First-principles data

KSrTaTcO6 (F-43m) by r2SCAN+rVV10 → E_f -2.73 eV atom⁻¹
NaCuS (Pnma) by HSE06 → E_f -0.81 eV atom⁻¹
Rb2HgCoF6 (Fm-3m) by r2SCAN+U → E_f -2.44 eV atom⁻¹
Mn3BiN (P-4m2) by r2SCAN → E_f -0.23 eV atom⁻¹
CaY2Se4 (C2/m) by HSEsol → E_f -2.20 eV atom⁻¹
Ti2Ta (P6/mmm) by r2SCAN → E_f 0.05 eV atom⁻¹
Sr2(SeO3)(SeO4) (P21) by r2SCAN → E_f -1.93 eV atom⁻¹
Ca(OH)2·H2O (Pmc21) by r2SCAN+D3 → E_f -1.67 eV atom⁻¹
LiI (Fm-3m) by HSE06 → E_f -1.33 eV atom⁻¹ [observed: formation enthalpy -271 kJ/mol (cubic)]
Sc2Ni2GeTe (R3m) by r2SCAN → E_f -0.91 eV atom⁻¹
LuCo5 (P6/mmm) by r2SCAN → E_f -0.10 eV atom⁻¹
Na2Co(CO3)2 (R-3) by r2SCAN+U → E_f -1.75 eV atom⁻¹
Cm3O3(BO3) (C2/m) by r2SCAN+rVV10 → E_f -3.39 eV atom⁻¹
KPdSbO5 (C2/m) by r2SCAN+rVV10 → E_f -1.29 eV atom⁻¹
PtTcF8 (C2) by r2SCAN → E_f -1.91 eV atom⁻¹
TiIr2Si2 (P-3m1) by r2SCAN → E_f -0.71 eV atom⁻¹